## TiSc2MnO6 in R3, no. 146
r²SCAN+U results
electron effective mass for density of states calculations: 13 m₀
300 K effective density of conduction-band states NC: 1.2e+21 cm⁻³
splitting between the lowest CB and the next like-spin CB: 0.01 eV
effective hole mass: 24 m₀
density of states effective mass of holes: 24 m₀
effective density of states in the valence band at 300 K: 3e+21 cm⁻³

## SiO2 in Cmcm, no. 63
r2SCAN results
electron effective mass for density of states calculations: 0.62 m₀
300 K effective density of conduction-band states NC: 1.2e+19 cm⁻³
energy difference between the first and second conduction bands: 2.04 eV
effective hole mass: 1.8 m₀
density of states effective mass of holes: 5.6 m₀
effective density of states in the valence band at 300 K: 3.3e+20 cm⁻³